Calculated properties

When monoclinic Zr6Ga3C2N [C2/m] is calculated with r²SCAN, the interband imaginary permittivity ε″ at 0.5 eV is 41, the interband imaginary permittivity ε″ at 0.75 eV is 33, the interband imaginary permittivity ε″ at 1 eV is 28, the interband imaginary permittivity ε″ at 1.25 eV is 28, the interband imaginary permittivity ε″ at 1.5 eV is 25 and the interband imaginary permittivity ε″ at 2 eV is 20. When Ag3ThI8 [R-3m] is calculated with r2SCAN+rVV10, the total spin moment M_spin with spin–orbit coupling (SOC) is 0.60 μB per formula unit. When Fr2CdZn3F12 [R-3m] is calculated with r²SCAN, the 4d-projected local density of states at the Fermi level per eV per cadmium atom is 0.10, the 3d-projected local density of states at the Fermi level per eV per zinc atom is 0.40 and the 2p-projected local density of states at the Fermi level per eV per fluorine atom is 0.23. When cubic TiFe2Ir [F-43m] is calculated with r2SCAN+SOC, the spin contribution to the magnetization is 1.10 T.